Compound; System; Method; Remark; Result
half-Heusler LiInSn; r2SCAN-relaxed structure; DFT-HSE06; its Fermi surface is small, so slight doping could change this greatly; mean Fermi velocity 4.80 ×10⁵ m/s
gas-phase reaction Rh(EtCp)(CO)2 → Rh(CO)2 + EtCp; -; rev-vdW-DF2//PBE0-D3(BJ); not checked against measurements; reaction enthalpy at 298 K 360.1 kJ/mol